Computed values

With r²SCAN, we obtain for BaMn2PN (space group Cmcm, #63) an average QTAIM atomic volume of Ba of 26.7 Å³, an average QTAIM atomic volume of Mn of 12.0 Å³, an average QTAIM atomic volume of P of 26.6 Å³ and an average QTAIM atomic volume of N of 16.4 Å³. Calculations on YAg2Sn2 (space group I4/mmm, #139) with r²SCAN yield a V_zz(Y) of 3.57 ×10²¹ V/m², an EFG asymmetry parameter η at the Y site of 0.00, a V_zz(Ag) of -2.06 ×10²¹ V/m², an EFG asymmetry parameter η at the Ag site of 0.00, a V_zz(Sn) of 8.87 ×10²¹ V/m² and an EFG asymmetry parameter η at the Sn site of 0.00. Calculations on Ca2(CN2)F2 (space group P-3m1) with r²SCAN yield an average QTAIM atomic volume of Ca of 11.9 Å³, an average QTAIM atomic volume of C of 7.7 Å³, an average QTAIM atomic volume of N of 19.2 Å³ and an average QTAIM atomic volume of F of 14.4 Å³. With r²SCAN, we obtain for LaHfTaO6 (space group P-31c, #163) a 5d orbital population per La atom (occupied states) of 1.0, a centre of gravity of the occupied La 5d states with respect to the top of the valence band of -2.49 eV, a 4f orbital population per La atom (occupied states) of 0.2, a centre of gravity of the occupied La 4f states with respect to the top of the valence band of -1.41 eV, a 5d orbital population per Hf atom (occupied states) of 1.7 and a centre of gravity of the occupied Hf 5d states with respect to the top of the valence band of -2.84 eV.